DFT results

With r²SCAN+rVV10, averaged at 300 K, we obtain for ThSe₂ (#62) a mean hole mass of 0.55 mₑ. With r2SCAN meta-GGA, we obtain for Li₃AlF₆ (#148) a static dielectric constant of 7.5.